Calculated properties

Within HSE, interstitial oxygen near the 4H-SiC(11̄00)/SiO₂ interface (1.8 Å into 4H-SiC from interface 2, bonded to 1 C + 1 Si at charge +2 and to 3 Si at charge -2) (remark: one site in one model; one charge is only metastable; this method missed its lab check) is found to have an Et − Ev (+2/+1), 4H-SiC of -0.48 eV, a +2/+1 transition level below the CBM of 4H-SiC of 3.61 eV, an ε(+2/+1) − E_VBM, a-SiO₂ of 2.02 eV and a trap level (+2/+1) below EC of a-SiO₂ of 5.45 eV.